First-principles data

r2SCAN meta-GGA predicts that trinickel silicide in Pm-3m, cubic (L12, pulled along [111], free to relax laterally and in shear) has a distance between the Ni-Si neighbours that the load stretches most (at 0% tensile strain) of 2.448 Å, a distance between the Ni-Si neighbours that the load stretches most (at 1% tensile strain) of 2.463 Å, a distance between the Ni-Si neighbours that the load stretches most (at 2.5% tensile strain) of 2.485 Å, a distance between the Ni-Si neighbours that the load stretches most (at 5% tensile strain) of 2.523 Å and a distance between the Ni-Si neighbours that the load stretches most (at 7.5% tensile strain) of 2.561 Å.